Simulation summary

When the V_{N}–Si_{Ga} pair in α-GaN (net spin 0 μB at charge +2 and 1 μB at charge +1) is calculated with HSE06 (remark: the pair isn't bound at some charges), the ε(2+/+) − Ev is 2.30 eV and the Ec − ε(2+/+) is 0.92 eV.
When the reaction PhSH → SPh* + H* (by S-H scission; PhSH = benzenethiol) on clean Ru(0001) (1.01 nm² cell) is calculated with optB88-vdW//r²SCAN+rVV10 (remark: r2SCAN+rVV10 missed its lab check on barriers; the saddle may be that of another motion), the ΔE‡ (from the adsorbed state) is 0.06 eV and the TS energy relative to separated reactants is -2.71 eV.
When the reaction [C4H9O3P]H* + Hf(NEtMe)4 → [C4H9O3P]Hf(NEtMe)3* + HNEtMe (Hf(NEtMe)4 = tetrakis(ethylmethylamido)hafnium) at a full inhibitor layer of butylphosphonic acid (bound by BuPO3H2 + OH* → PC4H10O3* + H2O; 3.4 per nm²), less one molecule per cell, on OH-terminated amorphous SiO2 (4.1 OH nm⁻²) (1.45 nm² cell) is calculated with optB88-vdW//r²SCAN+rVV10 (remark: not checked against measurements; a chelated product may be lower; one patch of a glass that a learned potential made; the slab has a lower form), the energy change of reaction from isolated reactants to adsorbed products is -3.15 eV and the energy of the separated products relative to the separated reactants is -2.42 eV.
When the In(CH3)3···SiH2 reactant complex on the gas-phase insertion pathway to In(SiH2CH3)(CH3)2 (singlet) is calculated with PW6B95-D3(BJ)//ωB97X-D3(BJ) (remark: not checked against measurements), the enthalpy change from the free reactants at 298 K is -38.8 kJ/mol.
We ran HSE06 on r²SCAN geometries on an In atom (bonded to 6 O; 2.90 Å from the defect) at interstitial H (charge +1; as a hydroxyl; nearest metals Ga at 2.3 Å, In at 2.8 Å, In at 2.9 Å, In at 3.2 Å and In at 3.3 Å) in low-density amorphous InGaZnO4 (5.53 g/cm³) (remark: such values missed their lab check, which had only other elements; a learned potential made the glass) and found that its ¹¹⁵In quadrupole coupling C_Q (eQV_zz/h) is -100 MHz.
We ran r²SCAN ΔSCF on HSE06 geometries on an N atom (bonded to 2 Si at 1.69 to 1.70 Å and 1 Ga at 1.92 Å; 1.1 Å into the amorphous Si3N4 from the interface at the metal face (0001) of Al0.25Ga0.75N) in a stack of Si3N4 on the polar faces of Al0.25Ga0.75N (remark: atoms' shifts narrowly missed their lab check; one small model of the interface; includes this model's interface dipole) and found that its EB − ⟨EB⟩ for N 1s (average taken inside the Al0.25Ga0.75N) is -0.36 eV.
We ran transition-state theory on rev-vdW-DF2//r²SCAN+rVV10 on the reaction MoO2Cl2 → MoO2Cl* + Cl* on OH-terminated amorphous TiO2 (4.1 OH nm⁻²) (1.46 nm² cell, gas at 10 Pa) (remark: this method missed its lab check on sticking probabilities; one patch of a glass that a learned potential made; the product can fall back, so it assumes a further step that takes 1 s; with estimated vibrations) and found that its log10 of the net rate per site in s⁻¹ at 150 °C, for this reaction in the absence of competing ones is -5.0, its log10 of the net rate per site in s⁻¹ at 250 °C, for this reaction in the absence of competing ones is -6.8, its log10 of the net rate per site in s⁻¹ at 350 °C, for this reaction in the absence of competing ones is -7.9 and its log10 of the net rate per site in s⁻¹ at 450 °C, for this reaction in the absence of competing ones is -8.8.
We ran ωB97M-V//ωB97X-D3(BJ) on the gas-phase dissociative ionization e⁻ + Ta(NtBu)F → TaF⁺ + NtBu + 2 e⁻ (remark: not checked against measurements; spin-contaminated) and found that its thermodynamic threshold (T = 0 K) is 13.49 eV.
We ran HSE06 on H_i in a-In-Zn-O (In:Zn = 1:3) (mean over 10 sites with 3 Zn around the hydroxyl's O, Fermi level at the conduction band minimum, against ½H2) (remark: a learned potential made the glass; not checked against measurements) and found that its formation energy in charge state +1 is -0.86 eV.
We ran RPBE on r²SCAN+rVV10 geometries on one Re atom on free-standing monolayer h-BN with a divacancy (remark: the same calculation in r2SCAN+rVV10 missed its lab check) and found that its most favourable site energy, adatom on the perfect sheet taken as zero is -7.85 eV and its transition-state energy of through-layer migration, adatom on the pristine layer as reference is -6.80 eV.
We ran transition-state theory on r²SCAN+rVV10 on the reaction HfCp(NMe2)3 → Hf(C5H5)(NMe2)2* + NMe2* (HfCp(NMe2)3 = (cyclopentadienyl)tris(dimethylamido)hafnium) at a full inhibitor layer of methanesulfonic acid (bound by MeSO3H → CH3SO3* + ½ H2; 5.4 per nm²) on bare Cu(111) (1.48 nm² cell, gas at 10 Pa) (remark: not checked against measurements; a lower path may exist; a surface atom is drawn up, over an unknown barrier; an inhibitor lifts off the surface, over an unknown barrier; an unconfirmed saddle; includes a rearrangement of the surface; the inhibitors move aside, over an unknown barrier; the reference layer relaxed to a lower form; with estimated vibrations) and found that its log10 A (s⁻¹), reaction from the adsorbed state, 250 °C is 9.8 and its log10 of the forward rate constant from the adsorbed state (s⁻¹) at 250 °C is -6.7.
When the gas-phase reaction NiI2 + SiH4 → NiHI + SiH3I is calculated with PBE0-D3(BJ), the magnitude of the imaginary frequency at the transition state is 117 cm-1, the TS Si-H bond distance (cleaving bond) is 1.821 Å, the TS Ni-I bond distance (cleaving bond) is 2.559 Å, the internuclear distance of the partially formed Ni-H bond in the activated complex is 1.564 Å and the internuclear distance of the partially formed I-Si bond in the activated complex is 2.661 Å.
We ran scalar-relativistic r²SCAN on an isolated pair of neutral Cu and Sr atoms (lowest electronic state found, spin-unrestricted) and found that its ⟨S²⟩ value at R = 0.25 Å is 0.75, its ⟨S²⟩ value at R = 0.3 Å is 0.76, its ⟨S²⟩ value at R = 0.35 Å is 0.76, its ⟨S²⟩ value at R = 0.4 Å is 0.76, its ⟨S²⟩ value at R = 0.45 Å is 0.75 and its ⟨S²⟩ value at R = 0.5 Å is 0.75.
When Ni on Pd's site in free-standing monolayer PdSe2 (pentagonal) is calculated with r²SCAN+rVV10 (remark: such values missed their lab check), the ε(0/-) − Ev is 1.93 eV, the Ec − ε(0/-) is -0.32 eV and the vacuum-aligned ε(0/-1) is -3.69 eV.
When gaseous Hf(MeCp)(NMe2)⁻ (doublet, anion of: (dimethylamido)(methylcyclopentadienyl)hafnium) is calculated with ωB97M-V//ωB97X-D3(BJ), the electronic energy of the quartet relative to the doublet is 0.66 eV.
When H2 on Mo(110) with 5.3 preadsorbed Cl atoms per nm² (1.12 nm² cell) is calculated with rev-vdW-DF2, the Bader charge on the adsorbate (net) is -0.10 e, the adsorption-induced work function change is -0.02 eV and the wavenumber of the stiffest harmonic adsorbate mode is 2861 cm-1.
We ran RPBE//r²SCAN+rVV10 on (tert-butyl)(dimethylamino)dimethylsilane adsorbed on bare TiN(100) (1.16 nm² cell) (remark: not checked against measurements) and found that its molecular adsorption energy (negative if bound) is 0.81 eV.
We ran LDA on Sn-substituted anatase TiO2 (2 Sn on Ti sites per 8 formula units) (one quasi-random cell, stress-free, space group C2/m, the ideal anatase cell's axes a ≤ b) (remark: the same calculation in r2SCAN+rVV10 missed its lab check) and found that its soft-mode frequency along the a axis is 139 cm-1, its soft-mode frequency along the b axis is 54 cm-1, its soft-mode frequency (E ∥ c) is 323 cm-1, its relative contribution of the soft mode to the lattice dielectric constant along a is 0.46, its Δε_soft/ε_ion along b is 0.12 and its ratio of the soft-mode dielectric strength to the ionic permittivity along c is 0.35.
When an O atom (of a hydroxyl; neighbours Ga at 1.94 Å (which has 5 O), Ga at 2.16 Å (5 O); H at 0.978 Å; 0.98 Å from the defect) at interstitial H (charge -1; as a hydroxyl; nearest metals Ga at 2.6 Å, Ga at 2.6 Å, Ga at 2.7 Å, Ga at 2.8 Å and Ga at 2.8 Å) in amorphous In-Ga-O with In:Ga = 1:5 is calculated with r²SCAN (remark: such values missed their lab check; a learned potential made the glass; metals trap two of the electrons, and in HSE06 such forms are almost never as stable as charge +1; includes a lasting rearrangement of the glass), the nuclear quadrupole coupling constant C_Q of ¹⁷O is -4.86 MHz and the asymmetry parameter η of the electric field gradient tensor is 0.74.
When gaseous MoOCl(NEtMe) (name: chloro(ethylmethylamido)oxomolybdenum) is calculated with ωB97X-D3(BJ) (remark: a ground state's spin is unsure), the Hirshfeld charge q(Mo) is 0.67 e, the Hirshfeld charge q(O) is -0.36 e, the Hirshfeld charge q(Cl) is -0.28 e, the net charge on the NEtMe moiety from Hirshfeld population analysis is -0.03 e, the spin population (Hirshfeld) of the molybdenum atom is 1.79 and the spin population (Hirshfeld) of the oxygen atom is -0.01.
We ran rev-vdW-DF2 on CHCCCH adsorbed on Si-terminated IrSi(011) (axes b < a < c) (remark: this method missed its lab check) and found that its adsorption energy E_ads (negative = bound) is -3.05 eV and its E_form using CH4 gas and H2 gas as references is 5.80 eV.
We ran LC-ωPBE-D3(BJ)/SMD//B3LYP-D4 on the combined attack of HF and H3O⁺ in water that cleaves the Ta–N bond of the oxidized tantalum nitride surface model TaO(OH)2-NHTaO(OH)2 (3 further explicit waters, etchant at 1 mol/L, its parts already together, a path on which the metal first binds the new group) (remark: this method missed its lab check; the change with temperature is unreliable; the metal has fewer neighbors than in many solids, so may react far more easily than its film; the metal may hold too few waters; ωB97M-V's barriers on metals are below measured ones; forms with a further bridge, which can be much lower, were left out) and found that its log10 of the Eyring rate constant per bond (s⁻¹) at 80 °C and 1 M preassociated etchant is 4.3.
When the 84 O atoms in amorphous In-Zn-O with In:Zn = 1:2 (defect-free, quenched sample 1) is calculated with r²SCAN (remark: not checked against measurements; a learned potential made the glass), the site-averaged O 1s binding energy shift ΔEB without final-state effects for the 5 atoms with a first coordination shell of 2 In and 1 Zn, relative to the overall O average is -0.35 eV, the site-averaged O 1s binding energy shift ΔEB without final-state effects for the 22 atoms with a first coordination shell of 2 In and 2 Zn, relative to the overall O average is -0.03 eV, the site-averaged O 1s binding energy shift ΔEB without final-state effects for the 10 atoms with a first coordination shell of 3 In and 1 Zn, relative to the overall O average is -0.01 eV, the site-averaged O 1s binding energy shift ΔEB without final-state effects for the 4 atoms with a first coordination shell of 1 In and 2 Zn, relative to the overall O average is -0.37 eV, the site-averaged O 1s binding energy shift ΔEB without final-state effects for the 32 atoms with a first coordination shell of 1 In and 3 Zn, relative to the overall O average is 0.06 eV and the mean O 1s core-level binding-energy shift in the initial-state approximation for the 7 sites bonded to 4 Zn, with respect to the mean of all O sites is 0.19 eV.
When TiI3 adsorbed on Si-terminated C49-TiSi2(021) (axes a < c < b) is calculated with r²SCAN+rVV10//rev-vdW-DF2 (remark: the same calculation in rev-vdW-DF2 missed its lab check), the adsorption energy E_ads (negative = bound) is -2.84 eV and the formation energy relative to Ti(s), HI(g) and H2(g) is -5.67 eV.